{"formula": "reaction (CH3)2NNH2* → N(CH3)2* + NH2* on Ir(111) precovered with 1.9 (EtCp) per nm²", "case": "supercell area of 1.61 nm²", "xc": "r2SCAN+rVV10//rev-vdW-DF2", "remark": "the same calculation in rev-vdW-DF2 missed its lab check on clean surfaces' barriers; the clean surface's cell may differ in width", "transition-state destabilisation relative to the clean surface, both energies referenced to the gas (positive = less stable) [eV]": 0.65}
{"formula": "2-atom iron nucleus on the clean GaN(10-10) surface", "case": "most stable cluster geometry obtained, surface reaction not included", "xc": "DFT (PBEsol)", "remark": "the same calculation in r2SCAN+rVV10 missed its lab check; the intact adatom is only metastable", "energy gain per atom on clustering of isolated adatoms (positive if clustering is favorable) [eV]": 0.86, "adatom detachment energy (one atom, final state an isolated adatom) [eV]": 1.73}
{"formula": "α-cristobalite SiO2(101) with 4.9 NH2 per nm²", "case": "etch step (*O)3Si(NH2) + HF(g) + H2O(g) → (*O)2SiF(NH2) + *OH + H2O(g) (HF breaking the Si-O back bond, with H2O as the proton's relay), 1.63 nm² cell", "xc": "RPBE//r2SCAN+rVV10", "remark": "not checked against measurements; a better way to the gas may need less; the surface is metastable, as it has a lower form", "desorption energy of the gas-phase product [eV]": 0.27}
{"formula": "amorphous ternary oxide containing indium and zinc in a mole ratio of 1 to 3", "case": "O atom (bonded to 4 Zn; 3.06 Å from the defect) at interstitial H (charge -1; as H on metal; nearest metals Zn at 1.6 Å, Zn at 1.7 Å, Zn at 2.7 Å, In at 2.9 Å and Zn at 3.2 Å)", "xc": "r2SCAN meta-GGA", "remark": "such values missed their lab check; a learned potential made the glass; usually not the lowest form at this charge; includes a lasting rearrangement of the glass; the sign means little, as η is near 1", "¹⁷O C_Q [MHz]": 1.27, "η_Q": 0.90}